Computed values

crystal  space group  system  theory  remark  p-projected spin magnetization within the atom's PAW sphere [electrons]
quartz (O2Si)  No. 154  H_{i}-B_{Si} associate, charge +1, spin 1/2, about C1 symmetry, nucleus: O with 2 Si at 1.60 to 1.64 Å, 2.63 Å from the atom with the most spin  DFT-HSE06  HSE06, which gave the structure, may spread the hole too far  0.035
monoclinic HfO2  No. 14  W_{i} center, charge +1, spin 1/2, about C1 symmetry, nucleus: O with 4 Hf at 2.15 to 2.42 Å and 1 W at 2.20 Å, 2.2 Å from the atom with the most spin  DFT-HSE06  -  0.009
β-N4Si3  -  H_{i}-C_{N} associate, charge -1, spin 1/2, on the N site with 3 Si at a mean 1.74 Å, about Cs symmetry, nucleus: N with 3 Si at 1.71 to 1.74 Å, 1.74 Å from the atom with the most spin, mean of 2 alike, the lower in isotropic coupling's size of 2 such  DFT-HSE06  this charge is never the stable one  0.009